{"compound": "Ti₂SnAsTe₂", "space_group": "P4̄m2", "method": "rVV10", "formation energy [eV per atom]": -0.40}
{"compound": "MgNbCu₄", "space_group": "F4̄3m", "method": "optPBE-vdW", "formation energy [eV per atom]": 0.08}
{"compound": "NbSbO5", "space_group": "P4/n", "method": "PBEsol", "elastic constant C13 [GPa]": 34.15, "elastic constant C33 [GPa]": 120.7, "elastic constant C44 [GPa]": 38.60, "Poisson's ratio (Hill average)": 0.195, "longitudinal speed of sound in a polycrystal [km/s]": 4.412, "transverse speed of sound in a polycrystal [km/s]": 2.716}
{"compound": "SrCa₂NSb", "space_group": "P4/mmm", "method": "mBEEF", "electron effective mass [electron masses]": 0.23}
{"compound": "LaIrCu", "space_group": "Imma", "method": "PBEsol", "remark": "without LO-TO splitting", "highest zone-center phonon [cm⁻¹]": 239}
{"compound": "YAuTe₂", "space_group": "R3̄m", "method": "PET-OMAD-S (machine-learned potential)", "bulk modulus [GPa]": 37}
{"compound": "CaPd₂AsP₃", "space_group": "Imm2", "system": "+2.4% biaxial strain parallel to (001)", "method": "r2SCAN", "remark": "without LO-TO splitting", "highest zone-center phonon [cm⁻¹]": 478}
{"compound": "ScW₅", "space_group": "P2/m", "method": "r2SCAN+SOC", "volume [Å³ per atom]": 16.4}
{"compound": "Ba₂ScAuO₄", "space_group": "P4/mmm", "method": "r2SCAN", "lowest optical phonon at the zone centre (negative if imaginary) [cm⁻¹]": 71.05, "mean electronic relative permittivity": 4.515, "long-wavelength refractive index (mean over directions)": 2.125, "birefringence (extraordinary less ordinary index)": 0.131}
{"compound": "MgCdHg2SeTe3", "space_group": "Cm", "method": "r2SCAN-L", "electron effective mass [electron masses]": 0.05}
{"compound": "NaBrF₂", "space_group": "P6₃/mmc", "method": "r2SCAN", "hole mass (harmonic mean over directions) [m_e]": 1.320}
{"compound": "ordered Mo₀.₅W₀.₅Se₁.₇₅S₀.₂₅", "space_group": "Cm", "method": "rVV10", "highest zone-centre vibration of the computed cell [cm⁻¹]": 384.3, "energy of mixing from MoWSe4 and MoWS4 in the P-6m2 structure [meV/atom]": 5.780}
{"compound": "Ba₂NiAgAs₂", "space_group": "P6̄m2", "method": "PBEsol", "longitudinal speed of sound in a polycrystal [km/s]": 3.917, "transverse speed of sound in a polycrystal [km/s]": 2.142, "elastic Debye temperature [K]": 242.9}
{"compound": "In₃BN₄", "space_group": "P4̄3m", "system": "at p = 6 GPa", "method": "GFN1-xTB (tight binding)", "volume [Å³ per atom]": 13.3}
{"compound": "MoAu", "space_group": "Pmmn", "system": "using the TaAu cell parameters", "method": "r2SCAN", "density of states within about 0.2 eV of the Fermi level [states/eV per atom]": 0.763}
{"compound": "AgCuIn₄", "space_group": "P4/mmm", "method": "r2SCAN+D3(BJ)", "density of states within about 0.2 eV of the Fermi level [states/eV per atom]": 0.327}
{"compound": "Y₂PbSnO₆", "space_group": "R3̄", "system": "using the La₂PbSnO₆ cell parameters", "method": "HSE06", "calculated smallest direct gap [eV]": 4.138}
{"compound": "PdSe (palladium(II) selenide)", "space_group": "P4₂/mmc", "method": "vdW-DF2", "density of states within about 0.2 eV of the Fermi level [states/eV per atom]": 0.591, "mean Fermi velocity [10⁵ m/s]": 2.111}
{"compound": "Ba₄Nb₂O₉", "space_group": "P6₃/m", "method": "r2SCAN+D3(BJ)", "formation energy [eV per atom]": -3.17}
{"compound": "SrMg₂Bi₂", "space_group": "I4/mmm", "method": "r2SCAN", "formation energy [eV per atom]": -0.66}
{"compound": "GaSiO₃", "space_group": "P3̄1m", "system": "[0001]–[112̄0] shear strain: +2.25%", "method": "AM05", "calculated band gap [eV]": 3.89}
{"compound": "ordered In₀.₈Ga₀.₂P₀.₈As₀.₂", "space_group": "Imm2", "method": "r2SCAN", "remark": "without LO-TO splitting", "highest zone-center phonon [cm⁻¹]": 343}
{"compound": "ZnAlAsTe", "space_group": "R3m", "method": "r2SCAN", "volume [Å³ per atom]": 25.5}
{"compound": "BaMgC₄", "space_group": "Cmmm", "method": "PBEsol", "remark": "doubtful: two programs disagree under PBEsol", "hole mass (harmonic mean over directions) [m_e]": 1.371}